First-principles data

We ran DFT (r2SCAN) on GeMo4Si3 (space group C2/m) and found that its formation energy from the elements is -0.11 eV/atom.
We ran DFT-PBEsol on Cu2S3Si (space group Imm2) (same cell size and shape as Cu2GeS3) (remark: without LO-TO splitting) and found that its highest-frequency Γ mode without LO–TO splitting is 516 cm-1.